Calculated properties

Q: What does DFT (r2SCAN) give for Y at the Σ7 (21-30)[0001] symmetric tilt grain boundary in hcp Ru (one solute atom per 0.61 nm²) (remark: this method missed its lab check)?
A: The segregation energy at the preferred site with respect to the substitutional position in bulk Ru (negative = exothermic) is -3.28 eV.

Task: estimate the DFT (r2SCAN) result for the 13 O atoms (those within 4 Å of the defect) at an O vacancy holding one H (charge -1; as H on metal; the missing O was bonded to 4 Zn; nearest metals Zn at 1.6 Å, Zn at 1.8 Å, Zn at 2.1 Å, Zn at 2.3 Å and Zn at 3.1 Å) in amorphous oxide of Ga and Zn in the atomic ratio 1:5 (remark: not checked against measurements; a learned potential made the glass; it may ionize in a larger cell; metals trap two of the electrons, and in HSE06 such forms are almost never as stable as charge +1; without the cell's charged background, about 0.2 eV higher per unit of positive charge).
Answer: mean O 1s ΔBE (initial state, same atoms, defective minus defect-free) -0.17 eV

Task: estimate the DD-PBE0 on HSE06 geometries result for F on C's site next to vanadium (V, which isn't a vacancy) on Si's site in 4H-SiC (P63mc) (4H polytype, charge 0, spin 1, on the hexagonal site of Si and the quasi-cubic site of C, about Cs symmetry, nucleus: V with 1 F at 1.95 Å and 3 C at 1.99 to 2.01 Å, part of the defect and with the most spin).
Answer: atomic spin population (Voronoi partitioning) 1.818 electrons

Task: estimate the ωB97M-V/C-PCM//B3LYP-D4 result for the aqueous Si–Ge oxidation reaction between H<sub>2</sub>O<sub>2</sub> and the Si(OH)<sub>2</sub>F–GeH<sub>3</sub> molecular cluster model of SiGe (microsolvated by 3 additional H2O, c(etchant) = 1 mol/L, oxidation in multiple steps) (remark: this method missed its lab check).
Answer: ΔG of the reactant complex vs. separated reactants (25 °C) 22.5 kJ/mol, ΔG(separated reactants → intermediate adduct) at 25 °C 58.2 kJ/mol, Gibbs free energy of TS2 (Ge–O bond formation, Si–Ge and O–O bond cleavage, H transfer) relative to the separated reactants at 25 °C 88.6 kJ/mol and Gibbs free energy of the product complex relative to the separated reactants at 25 °C -458.1 kJ/mol

Q: What does hybrid DFT (HSE06) give for a Si–vacancy defect pair (SiAs–VGa) in cubic AsGa (total spin moment of 1 μB in the -1 charge state and 0 μB in the -2 charge state) (remark: one charge is never the lowest (negative U); such barriers missed their lab check, and real ones can be far lower)?
A: The electron capture barrier E<sub>b</sub> (classical, CCD, initial charge state q = -1) is 0.86 eV, the non-radiative electron-capture barrier by Marcus theory, starting from charge state -1 is 1.46 eV and the hole capture barrier from Marcus theory (initial charge state -2) is 0.22 eV.

Q: What does HSE06 ΔSCF on r²SCAN geometries give for a Hf–Y defect pair (HfLa–YLa) in A-type La<sub>2</sub>O<sub>3</sub> (charge +1, on the O site with 4 La at 2.37 to 2.45 Å, atom: Hf with 6 O at 2.10 to 2.17 Å, part of the defect) (remark: such values missed their lab check, which had only other elements; the frozen core may make Hf's shifts 10 to 20% too large)?
A: The Hf 4f core-level shift with respect to Hf_La in the +1 charge state is -0.04 eV.

Q: What does LAK on r²SCAN geometries give for an O atom (bonded to 2 Ga and 2 Zn at 1.87 to 2.26 Å) in amorphous oxide with a metal composition of In:Ga:Zn = 1:3:2 (pristine structure from quench run 6) (remark: such values missed their lab check; a learned potential made the glass)?
A: The ¹⁷O C_Q is 2.83 MHz.

Q: What does DFT-PBEsol give for non-polar orthorhombic (Pbcn) HfO2 with Y on 3.12% of the cation sites and V on 3.12% of the cation sites (stress-free, one quasi-random Hf30YVO64 cell) (remark: not checked against measurements)?
A: The total energy relative to the ferroelectric orthorhombic phase (Pca21) is 49.3 meV per formula unit.

Q: What does rev-vdW-DF2 give for the fragmentation of surface-bound Al(C<sub>2</sub>H<sub>5</sub>)<sub>3</sub> into surface-bound Al(C<sub>2</sub>H<sub>5</sub>)<sub>2</sub> and C<sub>2</sub>H<sub>5</sub> on aluminum-terminated Al<sub>3</sub>Ta(110) with 17.2 predeposited aluminum atoms per square nanometer (periodic surface cell of 1.4 square nanometres) (remark: the surface itself rearranges)?
A: The breaking Al-C bond distance at the TS is 3.12 Å, the magnitude of the imaginary vibrational wavenumber at the saddle point, slab kept rigid is 35 cm-1 and the ZPE correction to E<sub>a</sub>,fwd is 0.00 eV.

Task: estimate the harmonic transition-state theory on RPBE//rev-vdW-DF2 result for the reaction SiH<sub>2</sub>Cl<sub>2</sub>* → SiH<sub>2</sub>Cl* + Cl* on Ru/Si-terminated CsCl-type RuSi(110) precovered with 14.4 Si per nm² (periodic surface cell of 0.97 square nanometres) (remark: the surface itself rearranges).
Answer: log10 of the reverse rate coefficient in s⁻¹ per surface site at 300 °C, for unit coverages of the reacting species -2.4

Task: estimate the r²SCAN+rVV10 result for a (110) superlattice of perovskite BaTiO3 and BaZrO3 (1 and 1 cation planes in turn, stress-free, space group P4mm, pseudocubic axes a ≤ b) (remark: not checked against measurements; the cell is polar, so this may be a frozen ferroelectric's response).
Answer: P<sub>ionic</sub> from formal oxidation states 16.2 μC cm⁻²

Task: estimate the transition-state theory on HSE06-D3(BJ)//r²SCAN+rVV10 with a CCSD(T) cluster correction result for the reaction O-AlEt(OH)* + H2O → O-Al(OH)2* + C2H6 (co-reactant's ligand exchange; following O-H* + AlEt3 → O-AlEt2* + C2H6 and then O-AlEt2* + H2O → O-AlEt(OH)* + C2H6; the grafted Al is bonded to one O and one OH of the surface) on α-cristobalite SiO<sub>2</sub>(101) surface with 4.9 single silanol groups/nm² (computational cell spanning 1.63 nm^2) (remark: r2SCAN+rVV10 missed its lab check on barriers).
Answer: log10 of the number of barrier crossings per second per free site from the gas at 1 Torr and 200 °C -3.3, log10 of the number of barrier crossings per second per free site from the gas at 1 Torr and 300 °C -2.4, log10 of the number of barrier crossings per second per free site from the gas at 1 Torr and 400 °C -1.8, log10 k for the surface reaction of the adsorbed reactant (k in s⁻¹, 100 °C) -6.6, log10 k for the surface reaction of the adsorbed reactant (k in s⁻¹, 200 °C) -2.6 and log10 k for the surface reaction of the adsorbed reactant (k in s⁻¹, 300 °C) 0.1

Task: estimate the DFT (r2SCAN) result for a C–Mg defect pair (CN–MgAl) in wurtzite AlN (P6<sub>3</sub>mc) (global-minimum configuration found for each charge state) (remark: the pair may not be bound; not checked against measurements).
Answer: (-/2-) thermodynamic transition level above the valence band edge 2.58 eV, linear pressure coefficient of ε(-1/-2) − E<sub>VBM</sub> 6 meV/GPa and linear pressure coefficient of E<sub>CBM</sub> − ε(-1/-2) 36 meV/GPa

Task: estimate the DFT (r2SCAN) result for vacancy-assisted diffusion of substitutional Re on Ta sites in θ-NTa (path: the lowest for long-range travel within one plane) (remark: a rival form or path lies close; not checked against measurements).
Answer: ΔV<sub>m</sub> (> 0 if the migration barrier rises under compression) 5.9 Å^3, rate of change of the diffusion barrier with equibiaxial tensile strain in the (001) plane -246 meV/%, lowest (signed) strain coefficient of the migration energy among orientations, under uniaxial tension along [100] -153 meV/% and upper limit over orientations of the slope of hopping barrier versus tensile strain, uniaxial loading along [100] -11 meV/%

Task: estimate the binary-encounter-Bethe (BEB) theory on G0W0 levels//ωB97X-D3(BJ) result for gaseous CoCp(CO)(SMe2) (name: carbonyl(cyclopentadienyl)(dimethyl sulfide)cobalt) (remark: not checked against measurements; a ground state's spin is unsure).
Answer: total cross section for ionization by electron impact at 50 eV 28.0 Å², total cross section for ionization by electron impact at 70 eV 30.0 Å², total cross section for ionization by electron impact at 100 eV 29.8 Å², total cross section for ionization by electron impact at 200 eV 24.6 Å², total cross section for ionization by electron impact at 500 eV 15.0 Å² and total cross section for ionization by electron impact at 1000 eV 9.28 Å²

Q: What does transition-state theory on PBEsol with r²SCAN+rVV10's prefactor give for one Mn adatom at the triangular-microfaceted B step of the Os(0001) surface (remark: the same calculation in r2SCAN+rVV10 missed its lab check on barriers)?
A: The terrace hopping rate per path at 25 °C is 1e+08 s⁻¹, the terrace hopping rate per path at 100 °C is 7.7e+08 s⁻¹, the terrace hopping rate per path at 250 °C is 7.8e+09 s⁻¹ and the terrace hopping rate per path at 400 °C is 2.8e+10 s⁻¹.